Computed values

When an ordered substitutional alloy with Pt occupying 1/16 of the Cu sites in copper (Fm-3m, no. 225) (neutral Cu15Pt cell of symmetry Im-3m, in tension along [110], other stresses relaxed) is calculated with DFT (PBEsol) (remark: not checked against measurements; earlier instabilities weren't tested; too small to tell from the k-mesh's error), the change in ideal tensile strength relative to the pure host is 1.3 %.
When the aqueous conversion of [Bi(NH3)3(H2O)5]³⁺ (distorted dodecahedral, singlet) to [Bi(NH3)3(H2O)2]³⁺ (square pyramidal, singlet) (balanced by liquid water) is calculated with ωB97M-V/SMD//B3LYP-D4 with no outer waters (remark: not checked against measurements), the standard free energy change ΔG° at 25 °C is -4.0 kJ mol⁻¹.
When Ru at an interstitial site (Ru_i) in cubic lanthanum oxide (Ia-3, no. 206) (in the growth that favours it most, with chemical potentials relative to the elements of 0 eV for Ru) is calculated with r2SCAN with HSE06 band edges (remark: a lower state may be missing; not converged with the cell's size; an unsure finite-size correction; not checked against measurements), the defect formation energy at the valence band maximum (q = +6) is -6.02 eV.
We ran PBEsol ΔSCF on r2SCAN+rVV10 geometries on an N atom (bonded to C and W) of intact adsorbed W(NtBu)2(NMe2)2 on bare C54-TiSi2(001) (coverage 0.64 per nm²) (remark: its lab check passed, but had no case like this; the thin slab distorts; the surface is metastable, as it has a lower form; partly dissociated, with a bond stretched by over 18%; a bond of the surface opens) and found that its N 1s BE (vs. E_F, one-point calibration to experiment) is 396.84 eV.
We ran ωB97X-D3(BJ) on gaseous MoH2F4 (remark: a species has a lower, rearranged form) and found that its electric dipole moment is 1.36 D.
We ran RPBE on r2SCAN geometries on C-site Zn (Zn_C) in hafnium carbide (Fm-3m, no. 225) (remark: not checked against measurements) and found that its Zn impurity formation energy, referenced to bulk Zn and diamond is 3.71 eV.
We ran HSE06 ΔSCF on r2SCAN+rVV10 geometries on a surface Hf atom (bonded to 4 O and 3 H, and to B of the adsorbate; 0.8 Å below the adsorbate-free surface's top heavy atom) beside reacted B2H6 (split into BH2 (on Hf and O) and BH4 (on Hf)) on bare m-HfO2(001) surface (coverage 0.95 per nm²) (remark: its lab check passed, but had no case like this; the surface is metastable, as it has a lower form; other products may be lower; less sure for a transition metal in a compound) and found that its Hf 4f7/2 core-level shift with respect to the substrate line is -0.17 eV.
When Zr-site Ru (Ru_Zr) in PZT 50/50 (R3m, no. 160) is calculated with r2SCAN with HSE06 band edges (remark: less sure for a partly filled d or f shell; a charge may not be stable; the host's gap is unsure), the transition level ε(0/−1) measured from the VBM is 2.17 eV, the transition level ε(0/−1) measured down from the CBM is 1.71 eV, the transition level ε(−1/−2) measured from the VBM is 2.38 eV and the transition level ε(−1/−2) measured down from the CBM is 1.50 eV.
When the reaction SiH3CH3* → CH3* + SiH3* on Si-terminated MnP-type RhSi(011) (axes b < a < c) precovered with 4.4 CH2CHCH2 per nm² (1.58 nm² cell) is calculated with rev-vdW-DF2 (remark: the barrier may be too high, as the path starts above the reactants' lowest state; the layer rearranges into a higher form than its reference, and a lower one may exist), the C-Si separation at the saddle point for the dissociating bond is 2.37 angstrom, the transition-state imaginary-mode wavenumber with immobile slab atoms, sign dropped is 411 cm^-1, the Bader charge on the adsorbate in the transition state (net) is 0.06 e and the ZPVE correction to the forward barrier height is -0.07 eV.
We ran DFT (r2SCAN) on Rh diffusion by exchange with a vacancy in zirconium nitride (Fm-3m, no. 225) (on N's site, paired with a vacancy of N) (remark: not checked against measurements) and found that its vacancy–solute binding energy, positive for attraction is 0.02 eV.
We ran ωB97M-V//r2SCAN+rVV10 on the reaction Zn* + DME(g) → Zn(DME)* (DME = 1,2-dimethoxyethane) at a top Zn atom (originally bonded to 5 F) on ZnF2 (110) (1.65 nm² cell) (remark: not checked against measurements) and found that its reaction energy of the ligand uptake step is -2.04 eV.
We ran LAK on r2SCAN geometries on a Zn atom (bonded to 4 O; 3.37 Å from the defect) at an O vacancy holding one H (charge +1; as H on metal; the missing O was bonded to 2 Ga and 2 Zn; nearest metals Zn at 1.7 Å, Ga at 1.9 Å, Ga at 2.3 Å, Zn at 2.4 Å and Ga at 3.4 Å) in non-crystalline In–Ga–Zn oxide with [In]:[Ga]:[Zn] = 1:3:2 (remark: such values missed their lab check; a learned potential made the glass; the sign means little, as η is near 1) and found that its zinc-67 quadrupolar coupling C_Q is 25.6 MHz.
When InAlP2 (P-4m2) at a substitutional Be doping level of 1.4×10²¹/cm³ (12.5% of Al positions) (ordered alloy, periodic array of neutral dopants, at the undoped r2SCAN lattice, no spin-orbit coupling) is calculated with HSE06 on r2SCAN geometries (remark: this method missed its lab check), the hole Drude effective mass is 0.654 m_0 and the plasma energy E_p without background dielectric screening is 1.69 eV.
We ran DFT (PBEsol) on Ti GB diffusion in fcc Rh (along the Σ3(111)[1-10] STGB) (remark: the same calculation in r2SCAN missed its lab check) and found that its segregation energy from the Rh lattice interior, most stable bulk site as reference (negative = stable segregation) is -0.10 eV.
When the nearest metal to an H on metal at interstitial H (charge -1) in amorphous In-Ga-Zn oxide (In:Ga:Zn = 3:1:2) is calculated with r2SCAN ΔSCF (remark: not checked against measurements; a learned potential made the glass; without the cell's charged background, about 0.2 eV higher per unit of positive charge; some sites include a lasting rearrangement of the glass; most sites probably have a lower form), the In 3d XPS binding-energy shift from the element's average in the defect-free film (mean over 10 In-occupied sites) is -0.08 eV, the In 3d CLS (min. of 10 In sites, site BE minus average In BE in the defect-free film) is -0.45 eV, the In 3d binding energy minus its mean over In atoms in the defect-free film, highest of 10 sites where the atom in question is In is 0.19 eV, the In 3d core-level shift (CLS) from the mean In 3d binding energy of the defect-free film, averaged over the 4 sites with 4 O and 1 H nearest neighbours is 0.01 eV and the In 3d core-level shift (CLS) from the mean In 3d binding energy of the defect-free film, averaged over the 6 sites with 5 O and 1 H nearest neighbours is -0.14 eV.
When the reaction Ta(CH3)(NH)Cl2* → Ta(CH3)Cl2* + NH* on N-terminated ε-TaN(10-11) is calculated with harmonic transition-state theory on r2SCAN+rVV10//rev-vdW-DF2 (remark: the same calculation in rev-vdW-DF2 missed its lab check on barriers; the saddle has no imaginary mode on a rigid slab; the barrier may be far too high, as the path may not begin at the reactant's lowest pose), the log10 of the forward rate coefficient in s⁻¹ at 200 °C is 4.1, the log10 of the forward rate coefficient in s⁻¹ at 300 °C is 5.5, the log10 of the forward rate coefficient in s⁻¹ at 400 °C is 6.5 and the log₁₀(k_−1/s⁻¹), reverse step, per site with θ = 1 for each reacting adsorbate, T = 300 °C is 5.1.